At the PBEsol on HSE06 geometries level, a substitutional calcium impurity at the zirconium site paired with a substitutional tantalum impurity at the zirconium site in monoclinic ZrO₂ (space group P2₁/c) (charge 0, spin 1/2, about C1 symmetry, nucleus: O with 3 Zr at 2.04 to 2.18 Å, 2.8 Å from the atom with the most spin) (remark: this charge is never the stable one) shows an isotropic part of the ¹⁷O hyperfine tensor of -4.41 MHz, an anisotropic ¹⁷O hyperfine coupling constant b (A∥ = a + 2b) of -11.1 MHz, a ¹⁷O quadrupolar coupling constant C_Q of -1.26 MHz and a spin-up minus spin-down electron count in the atom's Voronoi cell of 0.070 electrons.

According to PBEsol on HSE06 geometries, a substitutional rhodium impurity at the hafnium site in baddeleyite-type HfO₂ (charge +1, spin 1, about C1 symmetry, nucleus: O with 1 Rh at 2.14 Å and 3 Hf at 2.17 to 2.37 Å, 2.14 Å from the atom with the most spin) has an isotropic part of the ¹⁷O hyperfine tensor of -1.70 MHz, an anisotropic ¹⁷O hyperfine coupling constant b (A∥ = a + 2b) of -3.50 MHz, a ¹⁷O quadrupolar coupling constant C_Q of -4.14 MHz and a spin-up minus spin-down electron count in the atom's Voronoi cell of 0.038 electrons.

At the HSE06 level, Be on In's site in bixbyite In2O3 (space group Ia-3) (charge 0, spin 1/2, on the In site with 6 O at a mean 2.19 Å, about C1 symmetry, nucleus: O with 3 In at 2.18 to 2.25 Å, with the most spin) (remark: a lower, rearranged state exists) shows an isotropic part of the ¹⁷O hyperfine tensor of -50.3 MHz, an anisotropic ¹⁷O hyperfine coupling constant b (A∥ = a + 2b) of -127 MHz, a ¹⁷O quadrupolar coupling constant C_Q of -13.1 MHz, an electric field gradient asymmetry parameter of 0.07, a spin-up minus spin-down electron count in the atom's Voronoi cell of 0.863 electrons and a s-projected spin magnetization within the atom's PAW sphere of 0.013 electrons.

According to DD-PBE0 on HSE06 geometries, a substitutional osmium impurity at the gallium site in β-Ga₂O₃ (space group C2/m) (charge +1, spin 1, on the Ga site with 6 O at a mean 2.00 Å, about Cs symmetry, nucleus: O with 3 Ga at 1.90 to 2.17 Å and 1 Os at 1.98 Å, 1.98 Å from the atom with the most spin) has an isotropic part of the ¹⁷O hyperfine tensor of -0.55 MHz, an anisotropic ¹⁷O hyperfine coupling constant b (A∥ = a + 2b) of 3.42 MHz, a ¹⁷O quadrupolar coupling constant C_Q of -2.55 MHz and a spin-up minus spin-down electron count in the atom's Voronoi cell of 0.081 electrons.

At the r2SCAN on HSE06 geometries level, Co on Ti's site in anatase TiO2 (space group I41/amd) (charge +2, spin 3/2, about C1 symmetry, nucleus: O with 1 Co at 1.78 Å and 2 Ti at 2.20 to 2.38 Å, 1.78 Å from the atom with the most spin) (remark: a lower, rearranged state exists; in a test radical the isotropic part was over 25% off the all-electron value) shows an isotropic part of the ¹⁷O hyperfine tensor of -31.4 MHz and an anisotropic ¹⁷O hyperfine coupling constant b (A∥ = a + 2b) of -32.0 MHz.

According to HSE06, a substitutional aluminum impurity at the yttrium site paired with the oxygen vacancy in cubic Y₂O₃ (space group Ia3̄) (charge -1, spin 1/2, on the Y site with 6 O at a mean 2.28 Å, about C1 symmetry, nucleus: O with 4 Y at 2.24 to 2.34 Å, 6.18 Å from the atom with the most spin) has an isotropic part of the ¹⁷O hyperfine tensor of -8.59 MHz, an anisotropic ¹⁷O hyperfine coupling constant b (A∥ = a + 2b) of -1.17 MHz, a ¹⁷O quadrupolar coupling constant C_Q of -0.62 MHz, an electric field gradient asymmetry parameter of 0.76, a spin-up minus spin-down electron count in the atom's Voronoi cell of 0.009 electrons and a s-projected spin magnetization within the atom's PAW sphere of 0.001 electrons.

At the HSE06 level, F on O's site next to La on Zr's site in ZrSiO4 (space group I41/amd) (charge -1, spin 1/2, about Cs symmetry, nucleus: O with 1 Si at 1.62 Å and 2 Zr at 2.06 to 2.35 Å, 2.35 Å from the atom with the most spin) (remark: this charge is never the stable one) shows an isotropic part of the ¹⁷O hyperfine tensor of 1.18 MHz, an anisotropic ¹⁷O hyperfine coupling constant b (A∥ = a + 2b) of -1.02 MHz, a ¹⁷O quadrupolar coupling constant C_Q of -3.03 MHz, an electric field gradient asymmetry parameter of 0.39, a spin-up minus spin-down electron count in the atom's Voronoi cell of 0.013 electrons and a net p-electron spin within the atom's projector augmented-wave sphere of 0.001 electrons.

According to r2SCAN on HSE06 geometries, a substitutional zinc impurity at the tin site in rutile SnO₂ (space group P4₂/mnm) (charge +1, spin 3/2, about Cs symmetry, nucleus: O with 2 Sn at 2.15 to 2.16 Å and 1 Zn at 2.36 Å, with the most spin, mean of 2 alike) (remark: a lower, rearranged state exists; in a test radical the isotropic part was over 25% off the all-electron value) has an isotropic part of the ¹⁷O hyperfine tensor of -32.9 MHz and an anisotropic ¹⁷O hyperfine coupling constant b (A∥ = a + 2b) of -41.7 MHz.

According to DD-PBE0 on HSE06 geometries, a substitutional aluminum impurity at the silicon site paired with lithium in an interstitial position in α-quartz SiO₂ (space group P3₂21) (charge +1, spin 1/2, about C1 symmetry, nucleus: O with 2 Si at 1.59 to 1.64 Å, 2.58 Å from the atom with the most spin) (remark: HSE06, which gave the structure, may spread the hole too far) has an isotropic part of the ¹⁷O hyperfine tensor of -2.35 MHz, an anisotropic ¹⁷O hyperfine coupling constant b (A∥ = a + 2b) of -5.57 MHz, a ¹⁷O quadrupolar coupling constant C_Q of -5.39 MHz and a spin-up minus spin-down electron count in the atom's Voronoi cell of 0.026 electrons.

At the PBEsol on HSE06 geometries level, a substitutional sodium impurity at the magnesium site paired with a substitutional titanium impurity at the magnesium site in MgO (charge -1, spin 1, about C2v symmetry, nucleus: O with 6 Mg at 2.08 to 2.13 Å, 4.72 Å from the atom with the most spin, mean of 4 alike) shows an isotropic part of the ¹⁷O hyperfine tensor of -0.93 MHz, an anisotropic ¹⁷O hyperfine coupling constant b (A∥ = a + 2b) of -0.12 MHz, a ¹⁷O quadrupolar coupling constant C_Q of 0.22 MHz and a spin-up minus spin-down electron count in the atom's Voronoi cell of 0.001 electrons.

According to DD-PBE0 on HSE06 geometries, a substitutional antimony impurity at the lanthanum site in hexagonal La₂O₃ (space group P3̄m1) (charge -1, spin 1/2, about Cs symmetry, nucleus: O with 1 Sb at 2.04 Å and 3 La at 2.44 to 2.46 Å, 2.04 Å from the atom with the most spin) (remark: this charge is never the stable one) has an isotropic part of the ¹⁷O hyperfine tensor of -7.91 MHz, an anisotropic ¹⁷O hyperfine coupling constant b (A∥ = a + 2b) of -6.97 MHz, a ¹⁷O quadrupolar coupling constant C_Q of -4.25 MHz and a spin-up minus spin-down electron count in the atom's Voronoi cell of 0.051 electrons.

According to DD-PBE0 on HSE06 geometries, a substitutional carbon impurity at the oxygen site paired with a substitutional lanthanum impurity at the hafnium site in HfZrO₄ (space group Pc) (polar orthorhombic phase, Hf and Zr in alternate (001) planes, charge 0, spin 1/2, on the O site with 2 Hf and 2 Zr at a mean 2.19 Å, about C1 symmetry, nucleus: O with 1 C at 1.40 Å, 1 Hf at 2.30 Å and 2 Zr at 2.30 Å, 1.4 Å from the atom with the most spin) (remark: this charge is never the stable one) has an isotropic part of the ¹⁷O hyperfine tensor of -13.3 MHz, an anisotropic ¹⁷O hyperfine coupling constant b (A∥ = a + 2b) of -22.6 MHz, a ¹⁷O quadrupolar coupling constant C_Q of -6.96 MHz and a spin-up minus spin-down electron count in the atom's Voronoi cell of 0.134 electrons.

According to DD-PBE0 on HSE06 geometries, a substitutional cobalt impurity at the hafnium site in zircon-type HfSiO₄ (charge 0, spin 5/2, about Cs symmetry, nucleus: O with 1 Si at 1.64 Å, 1 Co at 2.12 Å and 1 Hf at 2.22 Å, 2.12 Å from the atom with the most spin) has an isotropic part of the ¹⁷O hyperfine tensor of -14.1 MHz, an anisotropic ¹⁷O hyperfine coupling constant b (A∥ = a + 2b) of -1.81 MHz, a ¹⁷O quadrupolar coupling constant C_Q of 3.92 MHz and a spin-up minus spin-down electron count in the atom's Voronoi cell of 0.084 electrons.

According to r2SCAN on HSE06 geometries, a substitutional aluminum impurity at the titanium site paired with a substitutional fluorine impurity at the oxygen site in tetragonal SrTiO₃ (charge +1, spin 1/2, on the O site with 4 Sr and 2 Ti at a mean 2.49 Å, about C1 symmetry, nucleus: O with 2 Ti at 1.93 to 1.99 Å and 2 Sr at 2.65 to 2.66 Å, 2.83 Å from the atom with the most spin) (remark: some of the distortion may be the host's own; in a test radical the isotropic part was over 25% off the all-electron value) has an isotropic part of the ¹⁷O hyperfine tensor of -7.72 MHz and an anisotropic ¹⁷O hyperfine coupling constant b (A∥ = a + 2b) of -6.67 MHz.

At the PBEsol on HSE06 geometries level, Ga on Al's site next to interstitial O in alpha-Al2O3 (space group R-3c) (charge -1, spin 1/2, about C1 symmetry, nucleus: O with 3 Al at 1.81 to 1.96 Å and 1 Ga at 1.91 Å, 3.86 Å from the atom with the most spin) (remark: this charge is never the stable one) shows an isotropic part of the ¹⁷O hyperfine tensor of -29.8 MHz, an anisotropic ¹⁷O hyperfine coupling constant b (A∥ = a + 2b) of -9.67 MHz, a ¹⁷O quadrupolar coupling constant C_Q of -2.44 MHz and a spin-up minus spin-down electron count in the atom's Voronoi cell of 0.055 electrons.

According to DD-PBE0 on HSE06 geometries, Li on Zn's site next to a vacancy of Zn in wurtzite ZnO (space group P63mc) (charge -1, spin 1, about C1 symmetry, nucleus: O with 2 Zn at 1.97 Å and 1 Li at 1.99 Å, with the most spin) has an isotropic part of the ¹⁷O hyperfine tensor of -25.1 MHz, an anisotropic ¹⁷O hyperfine coupling constant b (A∥ = a + 2b) of -65.8 MHz, a ¹⁷O quadrupolar coupling constant C_Q of -14.5 MHz and a spin-up minus spin-down electron count in the atom's Voronoi cell of 0.906 electrons.

At the DD-PBE0 on HSE06 geometries level, a substitutional osmium impurity at the germanium site in rutile GeO₂ (space group P4₂/mnm) (charge +1, spin 3/2, about D2h symmetry, nucleus: O with 2 Ge at 1.89 Å and 1 Os at 1.94 Å, 1.94 Å from the atom with the most spin, mean of 2 alike) (remark: the ground state is unsure) shows an isotropic part of the ¹⁷O hyperfine tensor of -0.56 MHz, an anisotropic ¹⁷O hyperfine coupling constant b (A∥ = a + 2b) of -3.89 MHz, a ¹⁷O quadrupolar coupling constant C_Q of 7.17 MHz and a spin-up minus spin-down electron count in the atom's Voronoi cell of 0.102 electrons.

At the PBEsol on HSE06 geometries level, a substitutional hafnium impurity at the aluminum site paired with a substitutional oxygen impurity at the nitrogen site in AlN (charge -1, spin 1/2, about Cs symmetry, nucleus: O with 3 Al at 1.78 to 1.94 Å and 1 Hf at 2.08 Å, part of the defect, 2.08 Å from the atom with the most spin) shows an isotropic part of the ¹⁷O hyperfine tensor of 3.33 MHz, an anisotropic ¹⁷O hyperfine coupling constant b (A∥ = a + 2b) of -2.88 MHz, a ¹⁷O quadrupolar coupling constant C_Q of 2.44 MHz and a spin-up minus spin-down electron count in the atom's Voronoi cell of 0.022 electrons.

At the PBEsol on HSE06 geometries level, a substitutional rhenium impurity at the gallium site in InGaZnO₄ (space group P2/m) (Ga and Zn ordered in rows, charge +2, spin 1, about Cs symmetry, nucleus: O with 1 Re at 1.81 Å and 2 Zn at 2.08 Å, 1.81 Å from the atom with the most spin) shows an isotropic part of the ¹⁷O hyperfine tensor of -1.58 MHz, an anisotropic ¹⁷O hyperfine coupling constant b (A∥ = a + 2b) of -9.91 MHz, a ¹⁷O quadrupolar coupling constant C_Q of 5.28 MHz and a spin-up minus spin-down electron count in the atom's Voronoi cell of 0.121 electrons.